Simulation summary

HoNiC₂ (space group Amm2) by DFT (r2SCAN) -> bulk elastic modulus 174 GPa
Sr₃AlO (space group Pm3̄m) by DFT (r2SCAN) -> bulk elastic modulus 43 GPa
SnTa₂Se₄ (space group Imm2) by DFT (r2SCAN) -> bulk elastic modulus 49 GPa
Sc₃N₂S (space group P6₃/mmc) by r2SCAN+rVV10 -> bulk elastic modulus 170 GPa
Zr₂ZnSb₃ (space group P4̄m2) by DFT (r2SCAN) -> bulk elastic modulus 94 GPa
MgPt₇ (space group Fm3̄m) by DFT (r2SCAN) -> bulk elastic modulus 241 GPa
CaV₄O₁₀ (space group P1̄) by r2SCAN+U -> bulk elastic modulus 57 GPa
Sc₂RhIn (space group Fm3̄m) by DFT (r2SCAN) -> bulk elastic modulus 107 GPa
cadmium thiochromite thiospinel by DFT (r2SCAN) -> bulk elastic modulus 89 GPa
Y₂Ge (space group Cmcm) by DFT (r2SCAN) -> bulk elastic modulus 63 GPa
half-Heusler ThPtSn by DFT (r2SCAN) -> bulk elastic modulus 117 GPa
Ag2CuGeO4 (space group C2/m) by r2SCAN+U -> bulk elastic modulus 134 GPa